Computed values

r2SCAN+rVV10 run on Mo(110), with half a layer of O in threefold hollows (2×1), after adsorbing 3.6 Cl per nm², removal of one surface atom as MoO2Cl2(g), 1.12 nm² cell (remark: not checked against measurements; a rebuilt layer, which a real surface needn't reach; an upper bound) finished: ΔE_rem (minimum over sites found, any ligands supplied by the surface) = 7.88 eV
r2SCAN-D4//ωB97X-D3(BJ) run on gas-phase dissociative electron attachment e⁻ + AlMe(OiPr) → Al(OiPr) + CH3⁻ (remark: not checked against measurements) finished: thermodynamic threshold (T = 0 K) = 1.61 eV